Relaxed structures from a DFT study of O on N's site next to Si on B's site in BN (P63/mmc); at the measured lattice

They can include metastable forms, forms that only their symmetry keeps from distorting, and reference structures, such as a clean host or a free molecule. Many lattices were held, and may come from another functional. Learned potentials proposed many of the starting structures, and made any amorphous part.

A supercell with the defect (83 B, 83 N, 1 O and 1 Si atoms), relaxed in r2SCAN:
168
Lattice="-8.764 6.5056 -6.661 -8.764 6.5056 6.661 8.764 6.5056 -6.661" pbc="T T T"
N -1.292 13.744 -11.584
O 0.074 11.434 -11.257
N -6.329 16.552 -8.362
B -6.327 9.32 -8.336
B -3.823 9.321 -8.308
B -1.319 9.321 -8.295
B 1.189 9.322 -8.293
B 3.695 9.32 -8.329
N -5.075 10.044 -8.311
N -2.57 10.044 -8.303
N -0.064 10.045 -8.297
N 2.441 10.045 -8.299
B -5.074 11.49 -8.31
B -2.569 11.492 -8.308
B -0.067 11.493 -8.289
N -6.327 12.214 -8.31
N -3.823 12.214 -8.31
N -1.317 12.214 -8.291
B -6.328 13.661 -8.321
B -3.822 13.659 -8.314
B -1.318 13.658 -8.307
N -5.076 14.383 -8.318
N -2.57 14.382 -8.311
B -5.077 15.829 -8.329
Si 7.517 5.691 -5.745
N -1.297 9.33 -5.053
B -2.547 10.052 -5.062
B -0.045 10.055 -5.059
N -2.548 11.495 -5.09
N -0.044 11.498 -5.085
B -3.797 12.215 -5.064
B -1.296 12.22 -5.08
N -3.796 13.662 -5.054
N -1.296 13.666 -5.087
B -2.544 14.386 -5.062
N -3.79 4.991 -4.99
N -1.295 4.993 -5.016
N 1.199 4.994 -4.988
B -2.541 5.717 -5.009
B -0.046 5.719 -5.007
B 2.447 5.72 -4.956
N -5.051 7.158 -4.964
N -2.547 7.161 -5.014
N -0.046 7.164 -5.013
N 2.456 7.166 -4.984
N 4.962 7.168 -4.957
B -3.797 7.884 -5.007
B -1.295 7.886 -5.027
B 1.207 7.888 -5.011
B 3.713 7.889 -4.977
N -6.305 9.323 -4.973
N -3.8 9.326 -5.035
N 1.206 9.332 -5.034
N 3.711 9.338 -4.986
B -5.051 10.046 -5.019
B 2.458 10.055 -5.017
N -10.058 11.514 -4.951
N -7.55 11.507 -4.973
N -5.05 11.492 -5.036
B -8.804 12.228 -4.959
B -6.296 12.218 -5.005
N -6.293 13.663 -4.995
B -5.041 14.383 -5.01
N -5.039 15.83 -4.977
N -6.276 4.984 -4.858
N 3.687 4.993 -4.903
N 6.153 4.958 -4.925
B -5.029 5.717 -4.942
B 4.941 5.711 -4.909
N -7.564 7.142 -4.857
B -8.816 7.918 -4.869
B -6.305 7.877 -4.937
B 6.214 7.914 -4.908
N -8.798 9.357 -4.881
B -10.061 10.07 -4.912
B -7.549 10.064 -4.941
N -8.802 13.675 -4.946
B -10.053 14.401 -4.921
B -7.542 14.374 -4.939
N -7.531 15.821 -4.859
N -10.045 15.859 -4.855
B -6.278 16.546 -4.892
B -7.493 5.71 -4.762
B -8.768 16.512 -4.763
N -1.322 12.216 -2.151
B -2.561 11.496 -1.946
B -0.08 11.499 -1.906
B -1.318 13.649 -1.944
B -1.317 9.327 -1.79
N -2.567 10.05 -1.829
N -0.068 10.05 -1.823
N -3.817 12.214 -1.828
B -3.818 13.658 -1.791
N -2.567 14.379 -1.827
B -2.566 2.811 -1.731
B -0.067 2.81 -1.734
N -3.818 3.537 -1.674
N -1.317 3.538 -1.708
N 1.184 3.537 -1.678
B -3.818 4.984 -1.651
B -1.317 4.983 -1.672
B 1.185 4.984 -1.66
N -2.568 5.709 -1.659
N -0.066 5.709 -1.662
B -2.567 7.156 -1.677
B -0.067 7.156 -1.681
N -3.818 7.88 -1.674
N -1.317 7.88 -1.704
N 1.184 7.88 -1.679
B -6.321 9.324 -1.66
B -3.816 9.328 -1.73
B 1.18 9.328 -1.733
N -12.588 10.045 -1.653
N -5.07 10.047 -1.704
B -15.098 11.492 -1.732
B -12.589 11.49 -1.656
B -7.574 11.491 -1.651
B -5.067 11.492 -1.731
N -13.842 12.213 -1.676
N -6.321 12.214 -1.677
B -13.841 13.658 -1.674
B -6.321 13.659 -1.672
N -15.093 14.38 -1.699
N -5.07 14.382 -1.703
B -6.322 4.986 -1.627
N -7.575 5.709 -1.633
N -5.07 5.709 -1.635
B -7.576 7.156 -1.633
B -5.069 7.156 -1.645
N -8.828 7.877 -1.64
N -6.322 7.878 -1.642
B -11.335 9.322 -1.649
B -8.828 9.322 -1.641
N -10.081 10.045 -1.641
N -7.574 10.046 -1.647
B -10.081 11.49 -1.64
N -11.335 12.213 -1.642
N -8.828 12.213 -1.64
B -11.335 13.658 -1.64
B -8.828 13.659 -1.637
N -12.587 14.381 -1.647
N -10.081 14.381 -1.636
N -7.575 14.382 -1.643
N -6.306 4.995 1.634
B -7.559 5.716 1.608
N -7.559 7.161 1.617
B -8.81 7.884 1.604
N -11.308 9.328 1.623
N -8.81 9.33 1.626
B -10.058 10.053 1.63
B -3.805 3.564 1.708
N -3.801 5.008 1.688
B -5.057 5.72 1.664
B -2.547 5.729 1.701
N -5.058 7.162 1.679
N -2.543 7.176 1.713
B -6.31 7.885 1.661
B -3.809 7.881 1.727
N -6.313 9.329 1.683
B -12.552 10.051 1.659
B -7.562 10.054 1.661
B -5.065 10.053 1.741
N -2.555 2.853 1.761
N -3.817 9.316 1.779
B -2.58 10.05 1.793
N -7.583 5.708 4.838
N -8.833 7.873 4.833
B -7.582 7.151 4.872
